DFT results

According to r²SCAN, Y₆PSe₂S₃ (C2/m) has an elastic constant (C46) of 27.9 GPa.
According to r²SCAN, GaIrY₂ (P2₁/m) has an elastic constant (C46) of 3.8 GPa.
According to r²SCAN, Ti₅Zr (C2/c) has an elastic constant (C11) of 188 GPa, an elastic constant (C12) of 56.9 GPa, an elastic constant (C13) of 85.6 GPa, an elastic constant (C22) of 170 GPa, an elastic constant (C23) of 55.6 GPa and an elastic constant (C33) of 174 GPa.
At the r2SCAN+rVV10 level, LiFrS (P4/nmm) shows an elastic constant (C11) of 48.6 GPa, an elastic constant (C12) of 14.3 GPa, an elastic constant (C13) of 19.1 GPa, an elastic constant (C33) of 25.8 GPa, an elastic constant (C44) of 18.8 GPa and an elastic constant (C66) of 27.7 GPa.
According to r²SCAN, GaMo₆Si (Pm-3) has an elastic constant (C11) of 481 GPa, an elastic constant (C12) of 140 GPa and an elastic constant (C44) of 118 GPa.
At the r2SCAN+U level, MnCa₂SbO₆ (P2₁/m) shows an elastic constant (C44) of 102 GPa, an elastic constant (C55) of 60.2 GPa, an elastic constant (C66) of 80.2 GPa, an elastic constant (C15) of 22.7 GPa, an elastic constant (C25) of 5.4 GPa and an elastic constant (C35) of 27.0 GPa.
At the r2SCAN+U level, WVO₄ (Cmmm) shows an elastic constant (C44) of 113 GPa, an elastic constant (C55) of 40.3 GPa and an elastic constant (C66) of 48.8 GPa.
At the r²SCAN level, Mg6In2N (P4/mmm) shows an elastic constant (C11) of 93.3 GPa, an elastic constant (C12) of 39.5 GPa, an elastic constant (C13) of 43.9 GPa, an elastic constant (C33) of 79.9 GPa, an elastic constant (C44) of 48.5 GPa and an elastic constant (C66) of 47.2 GPa.
At the r²SCAN level, RhSi4P4 (P1) shows an elastic constant (C45) of 5.7 GPa, an elastic constant (C46) of 7.3 GPa and an elastic constant (C56) of -6.1 GPa.
At the r²SCAN level, fergusonite NbGdO₄ shows an elastic constant (C44) of 57.2 GPa, an elastic constant (C55) of 74.5 GPa, an elastic constant (C66) of 50.6 GPa, an elastic constant (C15) of 31.1 GPa, an elastic constant (C25) of 0.7 GPa and an elastic constant (C35) of -23.2 GPa.
At the r²SCAN level, BiAgSCl₂ (Cmcm) shows an elastic constant (C44) of 20.2 GPa, an elastic constant (C55) of 14.3 GPa and an elastic constant (C66) of 16.3 GPa.
According to r²SCAN, IrRhV₂ (Amm2) has an elastic constant (C11) of 451 GPa, an elastic constant (C12) of 151 GPa, an elastic constant (C13) of 148 GPa, an elastic constant (C22) of 409 GPa, an elastic constant (C23) of 210 GPa and an elastic constant (C33) of 392 GPa.
According to r²SCAN, IrLi₈O₆ (R-3) has an elastic constant (C15) of -46.5 GPa.
At the r²SCAN level, GaZnV (P4/nmm) shows an elastic constant (C11) of 142 GPa, an elastic constant (C12) of 73.5 GPa, an elastic constant (C13) of 61.6 GPa, an elastic constant (C33) of 200 GPa, an elastic constant (C44) of 81.7 GPa and an elastic constant (C66) of 41.2 GPa.
At the r²SCAN level, Al₄Cr₃ (I4/mmm) shows an elastic constant (C11) of 209 GPa, an elastic constant (C12) of 69.8 GPa, an elastic constant (C13) of 79.8 GPa, an elastic constant (C33) of 146 GPa, an elastic constant (C44) of 145 GPa and an elastic constant (C66) of 106 GPa.
According to r2SCAN+rVV10, C₁₃H₈Cu₂N₃O₄ (Cc) has an elastic constant (C11) of 96.6 GPa, an elastic constant (C12) of 26.0 GPa, an elastic constant (C13) of 24.1 GPa, an elastic constant (C22) of 79.8 GPa, an elastic constant (C23) of 50.0 GPa and an elastic constant (C33) of 43.5 GPa.
According to r2SCAN+rVV10, C₁₆H₁₈O₆ (P-1) has an elastic constant (C44) of 9.2 GPa, an elastic constant (C55) of 14.3 GPa, an elastic constant (C66) of 5.0 GPa, an elastic constant (C14) of 3.7 GPa, an elastic constant (C15) of -4.9 GPa and an elastic constant (C16) of -0.8 GPa.
At the r2SCAN+rVV10 level, AgLaSrTe₃ (Cmcm) (remark: elastically unstable) shows an elastic constant (C44) of -1.7 GPa, an elastic constant (C55) of 21.1 GPa and an elastic constant (C66) of 27.6 GPa.
At the r2SCAN+U level, TiFeZnLaO₆ (Pc) shows an elastic constant (C46) of -0.1 GPa.
According to r2SCAN+rVV10, minyulite (KAl₂(PO₄)₂F·4H₂O) has an elastic constant (C11) of 112 GPa, an elastic constant (C12) of 57.9 GPa, an elastic constant (C13) of 18.5 GPa, an elastic constant (C22) of 119 GPa, an elastic constant (C23) of 36.7 GPa and an elastic constant (C33) of 103 GPa.
At the r2SCAN+rVV10 level, Ag₂GeTe₃ (Cmc2₁) shows an elastic constant (C44) of 10.0 GPa, an elastic constant (C55) of 12.1 GPa and an elastic constant (C66) of 12.9 GPa.
At the r2SCAN+rVV10 level, KHg₂SO₃Cl₃ (Cmc2₁) shows an elastic constant (C44) of 14.2 GPa, an elastic constant (C55) of 3.8 GPa and an elastic constant (C66) of 7.8 GPa.
At the r2SCAN+rVV10 level, SnSc₂Te₄ (C2/m) shows an elastic constant (C44) of 20.2 GPa, an elastic constant (C55) of 19.9 GPa, an elastic constant (C66) of 24.4 GPa, an elastic constant (C15) of -0.2 GPa, an elastic constant (C25) of -1.1 GPa and an elastic constant (C35) of 1.5 GPa.
According to r²SCAN, InAgTi (Cmcm) has an elastic constant (C11) of 156 GPa, an elastic constant (C12) of 70.6 GPa, an elastic constant (C13) of 57.0 GPa, an elastic constant (C22) of 159 GPa, an elastic constant (C23) of 61.5 GPa and an elastic constant (C33) of 199 GPa.
According to r²SCAN, Fe₂Y₂Si₂C (C2/m) has an elastic constant (C44) of 102 GPa, an elastic constant (C55) of 69.2 GPa, an elastic constant (C66) of 76.9 GPa, an elastic constant (C15) of 15.7 GPa, an elastic constant (C25) of 5.3 GPa and an elastic constant (C35) of -24.8 GPa.
According to r²SCAN, CuLaSe₂ (P2₁/c) has an elastic constant (C46) of -3.7 GPa.
According to r2SCAN+rVV10, Tl2SiSe3 (P-1) has an elastic constant (C44) of 8.9 GPa, an elastic constant (C55) of 11.4 GPa, an elastic constant (C66) of 11.5 GPa, an elastic constant (C14) of -2.0 GPa, an elastic constant (C15) of -7.2 GPa and an elastic constant (C16) of 5.5 GPa.
At the r2SCAN+U level, ScFe₂BiO₆ (R3) shows an elastic constant (C15) of -6.5 GPa.
At the r2SCAN+rVV10 level, SnBaSb₂ (I4/mcm) shows an elastic constant (C11) of 59.9 GPa, an elastic constant (C12) of 25.6 GPa, an elastic constant (C13) of 20.2 GPa, an elastic constant (C33) of 75.9 GPa, an elastic constant (C44) of 20.3 GPa and an elastic constant (C66) of 23.2 GPa.
According to r2SCAN+rVV10, wurtz-kesterite SnCdAg₂S₄ has an elastic constant (C46) of 0.4 GPa.
At the r2SCAN+rVV10 level, Bi₂Se₃ (P2₁/m) shows an elastic constant (C11) of 34.3 GPa, an elastic constant (C12) of 12.2 GPa, an elastic constant (C13) of 18.6 GPa, an elastic constant (C22) of 76.0 GPa, an elastic constant (C23) of 20.2 GPa and an elastic constant (C33) of 52.9 GPa.
According to r²SCAN, RhPdTeO₆ (P-31c) has an elastic constant (C11) of 305 GPa, an elastic constant (C12) of 143 GPa, an elastic constant (C13) of 97.7 GPa, an elastic constant (C33) of 172 GPa, an elastic constant (C44) of 37.1 GPa and an elastic constant (C15) of -22.5 GPa.